Calculated properties

r2SCAN gives an O atom (bonded to 3 Ga; to 4 Ga without the defect; 2.49 Å from the defect) at an O vacancy holding one H (charge -1; as H on metal; the missing O was bonded to 3 Ga; nearest metals Ga at 1.9 Å, Ga at 1.9 Å, Ga at 2.0 Å, Ga at 2.6 Å and Ga at 3.2 Å) in a-Ga2O3 (remark: such values missed their lab check; a learned potential made the glass; metals trap two of the electrons) an oxygen-17 quadrupolar coupling C_Q of 3.70 MHz and an EFG asymmetry parameter η of 0.77.

r2SCAN with semicore states gives an O atom (bonded to 3 Ga at 1.86 to 1.95 Å) in amorphous In-Ga oxide (In:Ga = 1:2) (defect-free, quenched sample 4) (remark: such values missed their lab check; a learned potential made the glass) an oxygen-17 quadrupolar coupling C_Q of 3.90 MHz.

LAK on r2SCAN geometries predicts that an O atom (bonded to 2 In and 1 Ga at 1.86 to 2.17 Å) in amorphous phase of In-Ga-Zn-O with 2:3:1 cation stoichiometry (defect-free, melt-quenched sample 7) (remark: such values missed their lab check; a learned potential made the glass) has an oxygen-17 quadrupolar coupling C_Q of 4.28 MHz.

LAK on r2SCAN geometries predicts that an O atom (bonded to 1 In and 2 Ga at 1.87 to 2.06 Å) in a-InGaO (In:Ga = 1:1) (defect-free, melt-quenched sample 6) (remark: such values missed their lab check; a learned potential made the glass) has an oxygen-17 quadrupolar coupling C_Q of 3.59 MHz.